Computed values

According to AM05, Fe₂CoPb [#216] has an E_f of 0.36 eV atom⁻¹.

At the r²SCAN level, MgLa₃Y₂ [#123] (remark: doubtful: it relaxed to a cell whose proportions differ from the given one's by over 8%; without LO-TO splitting) shows a highest-frequency Γ mode without LO–TO splitting of 203 cm⁻¹.